| Compound | Symmetry | System | Theory | Remark | Result |
|---|---|---|---|---|---|
| hydroxylated α-Al2O3(0001), with 15.3 bridging OH per nm² | - | C atom (in a molecule with no bond to the surface; bonded to 3 H and C; one of 2 alike) of intact adsorbed tricarbonyl(2,3-dimethylbutadiene)ruthenium, coverage 0.73 per nm² | PBEsol ΔSCF on r²SCAN+rVV10 geometries | its lab check passed, but had no case like this | EB(C 1s) (adsorbate-free surface E_vac = 0, calibrated to one experimental line) 289.21 eV |
| reaction Ti(N(CH3)2)3(Cp)* + H* → Ti(N(CH3)2)3* + CpH* on Si-terminated C54-TiSi2(111) precovered with 13.2 H per nm² | - | A = 1.82 nm² | RPBE//rev-vdW-DF2 | the layer has a lower arrangement that the search missed; the surface itself rearranges; the layer rearranges into a lower form than its reference; the search may have missed a lower arrangement of the layer; may include a further rebuilding of the surface; the clean surface's value is doubtful; the barrier may be too low, as DFT didn't follow the whole path; only an estimate, as no saddle converged; it binds differently on the clean surface; the clean surface's cell may differ in width | transition-state destabilization relative to the clean surface, both energies referenced to the gas (positive = less stable) -0.54 eV |
| single Zr atom on free-standing monolayer 1H-MoTe2 with a single Mo vacancy | - | - | r²SCAN+rVV10 | not checked against measurements; a trap on the path costs more to leave; leaving the opening costs more | trans-sheet penetration energy barrier measured from the as-landed position 0.37 eV |
| amorphous SiO2 with 4.1 OH per nm² | - | reaction O-H* + O-GaCl2* → (O)2GaCl* + HCl (later ligand exchange; following O-H* + GaCl3 → O-GaCl2* + HCl; the grafted Ga is bonded to one O and one OH of the surface), 1.45 nm² cell | rev-vdW-DF2//r²SCAN+rVV10 | r2SCAN+rVV10 missed its lab check on barriers; one patch of a glass that a learned potential made; other bonds change too | backward activation energy from the adsorbed product complex 0.32 eV; overall energy barrier including desorption (largest rise from any state to a subsequent one) 1.73 eV |
| bare Mo(110) | - | band of the Ti-Cl stretch of Cl bonded to Mo and Ti (one mode per cell) at the reacting site after the step TiCl2* → TiCl* + Cl* (earlier: TiCl4 dissociates at its bond to Cl, then the fragment gives Cl to the face), 1.1 nm² cell | rev-vdW-DF2 | not checked against measurements; the product may have lower forms | out-of-plane IR intensity per cell 4.1 km/mol |
| oxidation by aqueous ClO⁻ of the Si-Si bond at a (100)-like SiHF-Si edge site of the H-terminated Si10 cage model of silicon | - | +3 explicit H2O, 1 M etchant, 1-step oxidation, alternative to the lowest route found | r²SCAN-D4/SMD//B3LYP-D4 | this method missed its lab check; only the oxidant's O transfer was searched, and its Cl transfer may be much faster | largest free energy barrier at 25 °C measured from the reactants or any preceding minimum 40.1 kJ/mol |
| amorphous mixed oxide of indium, gallium and zinc in the atomic proportions 10:1:1 | - | In atom (neighbours O at 2.16, 2.16, 2.18, 2.19, 2.27 and 2.42 Å; nearest metal In at 3.22 Å; 6.21 Å from the defect) at an O vacancy holding one H (charge 0; as H on metal; the missing O was bonded to 2 In and 1 Ga; nearest metals Ga at 2.1 Å, In at 2.4 Å, In at 2.8 Å, In at 3.2 Å and In at 3.5 Å) | HSE06 on r²SCAN geometries | a learned potential made the glass; it may ionize in a larger cell; this form is never the stable one in HSE06 | s-orbital spin population in the atom's PAW sphere 0.004 electrons; p-electron spin moment of the atom within its PAW sphere 0.002 electrons; local d spin magnetization in the PAW sphere 0.001 electrons |
| W substituting for Si at the (101) twin boundary in MnP-type NiSi | - | 0.99 solute atoms per nm² | PBEsol | not checked against measurements; a lower structure may exist | most-stable-site segregation energy, bulk NiSi same-site reference, negative when bound -1.28 eV |
| clean RuAl(110) | - | etch step CH3Cl(g) → CH3 (on 1 Al and 2 Ru) + Cl (on 2 Ru) (CH3Cl breaking its C-Cl bond), cell area 1.00 nm² | transition-state theory on r²SCAN+rVV10 | not checked against measurements; r2SCAN+rVV10's magnetism here may be an artefact | log10 of the rate per vacant site in s⁻¹ for barrier crossing from the gas phase, 1 Torr and 250 °C 4.1; log10 of the rate per vacant site in s⁻¹ for barrier crossing from the gas phase, 1 Torr and 600 °C 4.1; log10 of the unimolecular rate constant in s⁻¹ at 25 °C, adsorbed state to transition state 2.5; log10 of the unimolecular rate constant in s⁻¹ at 250 °C, adsorbed state to transition state 7.4; log10 of the unimolecular rate constant in s⁻¹ at 600 °C, adsorbed state to transition state 10.1 |
| inward diffusion of S at the Pd(111) surface | - | 1.7 S atoms/nm², from its most stable site on the surface to that up to 2.15 Å deep | r²SCAN+rVV10 + harmonic transition-state theory on rescaled rev-vdW-DF2 geometries and vibrations | not checked against measurements | log₁₀[k(200 °C)/s⁻¹] -5.5; log₁₀[k(300 °C)/s⁻¹] -2.3; log₁₀[k(400 °C)/s⁻¹] -0.1 |
| O-site vacancy in 2:1 In:Zn amorphous oxide (cation atomic ratio) | - | EF − E_CBM = 0, Δμ = 0 with respect to ½O2 | HISS | a learned potential made the glass; not checked against measurements | standard deviation of the site-dependent formation energy for the charge state q = +2 0.48 eV |
| PbSe(110) surface | #225 | slab with a stepped cut, 17.5 Å thick, in-plane periodicity 6.18 Å by 8.74 Å | r2SCAN | may be a surface state | E_vac − E_HOMO 4.69 eV |